First-principles data

Task: estimate the LDA result for Nb2O5 [Cmmm].
Answer: formation energy -3.0 eV per atom
As measured, Nb2O5 (phase not stated) has a formation enthalpy of -454 kcal/mol (298 K).

Q: What does PBEsol give for CoCuIn8Pd2 [P422, #89]?
A: The formation energy is -0.2 eV per atom.

Task: estimate the PET-OMat-S (machine-learned potential) result for HfZrWN3 [Imm2].
Answer: formation energy -1.2 eV per atom

Q: What does PET-MAD-S 1.6+D3(BJ) (machine-learned potential) give for Al2PSb [R3m, #160]?
A: The formation energy is -0.4 eV per atom.

Task: estimate the r²SCAN result for CaCdSe8Y4 [F-43m, #216].
Answer: formation energy -2.0 eV per atom

Q: What does PBEsol give for La4HfTi3O14 [R-3m] (remark: doubtful: it includes the strain energy of another functional's geometry)?
A: The formation energy is -3.4 eV per atom.

Task: estimate the PBE result for Ni6Al2In7 [R3].
Answer: formation energy -0.2 eV per atom

Q: What does MACE-MPA-0 (machine-learned potential) give for CoRuSi4 [Pmmn, #59]?
A: The formation energy is -0.4 eV per atom.

Q: What does LAK give for BCSi4Ti12 [P-62m, #189] (remark: doubtful: it includes the strain energy of another functional's geometry)?
A: The formation energy is -0.7 eV per atom.

Q: What does PET-OMat-S (machine-learned potential) give for ZrTiSe4 [P2/m] (remark: doubtful: it includes the strain energy of another functional's geometry)?
A: The formation energy is -1.2 eV per atom.

Task: estimate the r2SCAN+D3(BJ) result for Ga8SSe6Te [Cm, #8].
Answer: formation energy -0.6 eV per atom

Task: estimate the LDA result for NiAl5 [P2/m] (remark: doubtful: it includes the strain energy of another functional's geometry).
Answer: formation energy -0.2 eV per atom

Q: What does vdW-DF2 give for C3N5Zr8 [Cm, #8] (remark: doubtful: it includes the strain energy of another functional's geometry)?
A: The formation energy is -1.5 eV per atom.

Q: What does PBE give for potassium hexachlorotellurate [Fm-3m, #225]?
A: The formation energy is -1.3 eV per atom.

Q: What does revPBE give for CdFPZn [P-6m2, #187] (remark: doubtful: it includes the strain energy of another functional's geometry)?
A: The formation energy is -0.8 eV per atom.

Task: estimate the WC result for Ca2Cd2SbAsI2 [Fmm2].
Answer: formation energy -0.7 eV per atom

Task: estimate the PBE result for GeSiTi2 [Cmmm, #65].
Answer: formation energy -0.5 eV per atom

Task: estimate the LDA result for SnGeSi4 [P3m1] (remark: doubtful: it includes the strain energy of another functional's geometry).
Answer: formation energy 0.1 eV per atom

Task: estimate the SevenNet-l3i5 (machine-learned potential) result for zircon-type scandium phosphate.
Answer: formation energy -2.9 eV per atom

Q: What does SevenNet-0+D3(BJ) (machine-learned potential) give for Ba3O12SrZr4 [Im-3m, #229]?
A: The formation energy is -3.3 eV per atom.

Task: estimate the LDA result for ilmenite cadmium metastannate.
Answer: formation energy -1.7 eV per atom

Task: estimate the r2SCAN+rVV10 result for PbSO3 [P21/m] (remark: doubtful: it includes the strain energy of another functional's geometry).
Answer: formation energy -1.5 eV per atom
As measured, PbSO3 (phase not stated) has a formation enthalpy of -669.9 kJ/mol (298 K).

Task: estimate the PBE+D3(BJ) result for a 2D form of MoSSe [P-3m1, #164] (1 layer thick).
Answer: formation energy -0.7 eV per atom

Q: What does LAK give for AlGaO6Ti2 [R3, #146] (remark: doubtful: it includes the strain energy of another functional's geometry)?
A: The formation energy is -2.9 eV per atom.